- ordered CdSe0.5S0.5 (P-4m2, #115): PBE+D3(BJ) (remark: doubtful: it includes the strain energy of another functional's geometry) energy of mixing from CdS and CdSe in the F-43m structure 5.245 meV/atom